First-principles data

KGdPdO3 (space group C2/m) was studied in PBE+U, where its ΔE_f equals -2.31 eV atom⁻¹.
Ba2CuS3 (space group P-6) was studied in SevenNet-l3i5 (machine-learned potential), where its ΔE_f equals -1.18 eV atom⁻¹.
Within PBEsol, MoP (space group P6_3/mmc) (initial symmetry P63mc) is found to have a ΔE_f of -0.71 eV atom⁻¹.
Within PBE, HfTiN2 (space group P4/mmm) is found to have a ΔE_f of -1.70 eV atom⁻¹.
SnPb2O6 (space group C2/m) was studied in LDA (remark: doubtful: it includes the strain energy of another functional's geometry), where its ΔE_f equals -1.33 eV atom⁻¹.
As2Te (space group P4/nmm) was studied in PBE+D3(BJ), where its ΔE_f equals 0.06 eV atom⁻¹.
Li2GaPTe (space group P4/mmm) was studied in PBEsol, where its ΔE_f equals -0.47 eV atom⁻¹.
Within PET-MAD-S 1.6 (machine-learned potential), Ge9Si7 (space group Pm) is found to have a ΔE_f of 0.01 eV atom⁻¹.
Zr2NSe (space group R-3m) was studied in PBE (remark: doubtful: it includes the strain energy of another functional's geometry), where its ΔE_f equals -1.42 eV atom⁻¹.
Cs2BaHfS4 (space group P-3m1) was studied in PBE, where its ΔE_f equals -1.27 eV atom⁻¹.
Within PET-OMat-S (machine-learned potential), In2PSb (space group R3m) is found to have a ΔE_f of -0.12 eV atom⁻¹.
Within PBEsol, Zn5Se2Te3 (space group C2/m) (remark: doubtful: it includes the strain energy of another functional's geometry) is found to have a ΔE_f of -0.24 eV atom⁻¹.